When interstitial H near the interface of amorphous HfO2 on amorphous In2O3 (0.6 Å into the amorphous In2O3 from interface 1, bonded to 1 O at charge +1, bonded to 2 Hf + 1 In at charge -1) is calculated with HSE06 (remark: one site in one model; a metastable level; this method missed its lab check), the transition level above valence band of amorphous In2O3 (0/-1) is 1.06 eV, the transition level below conduction band of amorphous In2O3 (0/-1) is 0.98 eV, the transition level above valence band of amorphous HfO2 (0/-1) is 1.35 eV and the transition level below conduction band of amorphous HfO2 (0/-1) is 4.21 eV.